DFT results

optB88-vdW//r2SCAN+rVV10 gives the reaction [C2H5O]* + MoCl5 → Cl* + [C2H5O]MoCl4 at a full inhibitor layer of ethanol (bound by EtOH + OH* → C2H5O* + H2O; 3.4 per nm²) on amorphous SiO₂ surface bearing 4.1 OH groups per nm² (lateral cell area: 1.45 nm²) (remark: not checked against measurements; one patch of a glass that a learned potential made; the slab has a lower form) a transition-state energy (relative to the separated reactants) of 0.21 eV, an activation barrier (from the adsorbed state) of 1.06 eV, a reaction energy (from the separated reactants to the adsorbed products) of -0.94 eV and a reaction energy (from the separated reactants to the separated products) of 0.09 eV.